In the lab, SbSeI (Pnma) shows a band gap of 1.61 eV (SbSI type). PBE+D3 gives antimony selenoiodide (SbSeI) [Pnma] a calculated band gap of 1.31 eV.
In the lab, PbF2 (cubic, Fm-3m) shows a band gap of 5.0 eV. hybrid DFT (HSE06) gives lead fluoride (PbF$_2$) [P$\bar{6}$2m] a calculated band gap of 4.43 eV.
hybrid DFT (HSE06) predicts that cadmium cyanamide (CdCN$_2$) [R$\bar{3}$m] has a calculated band gap of 3.64 eV.
hybrid DFT (HSE06) predicts that Bi2ZnTiO6 [R3] has a calculated band gap of 4.09 eV.
DFT (r2SCAN) predicts that Ba$_{15}$Be$_4$O$_{12}$Te$_7$ [R$\bar{3}$m] has a calculated band gap of 2.77 eV.
an optimally tuned hybrid with spin-orbit coupling predicts that CsCuO [Cmcm] has a calculated band gap of 2.99 eV.
hybrid DFT (HSE06) gives ZnSn4O2(BO3)2 [P-4] a calculated band gap of 2.87 eV.
hybrid DFT (HSE06) predicts that BaHgSe$_4$Ti [Ama2] has a calculated band gap of 2.76 eV.
DFT (r2SCAN) gives BaFOsP [P4/nmm] a calculated band gap of 0.00 eV.
DFT-PBEsol gives Ca$_2$Pd [I4/mmm] a calculated band gap of 0.00 eV.
hybrid DFT (HSE06) gives CdHSeF [P6cc] a calculated band gap of 1.70 eV.
DFT (r2SCAN) predicts that BaIN$_3$ [P4/nmm] has a calculated band gap of 4.24 eV.
DD-r2SCANH with spin-orbit coupling predicts that K2HgTe2 [I4/mmm] has a calculated band gap of 2.80 eV.
hybrid DFT (HSE06) predicts that Pb$_2$Pt$_3$Se$_6$ [P3m1] has a calculated band gap of 0.63 eV.
r2SCAN+U+rVV10 predicts that Cs2PbVBr6 [Fm-3m] has a calculated band gap of 2.58 eV.
DFT (r2SCAN) predicts that C14 Mg$_2$Y has a calculated band gap of 0.00 eV.